DFT results

r2SCAN predicts that an O atom (of a hydroxyl; neighbours Ga at 1.93 Å (which has 4 O), In at 2.21 Å (5 O); H at 0.974 Å; 0.97 Å from the defect) at interstitial H (charge +1; as a hydroxyl; nearest metals Ga at 2.4 Å, Ga at 2.6 Å, In at 2.6 Å, Zn at 2.8 Å and In at 3.3 Å) in amorphous multicomponent oxide with In, Ga and Zn cations in a mole ratio of 1:4:1 (remark: such values missed their lab check; a learned potential made the glass; includes a lasting rearrangement of the glass) has a ¹⁷O quadrupolar coupling constant C_Q of 7.40 MHz and a η (EFG) of 0.63.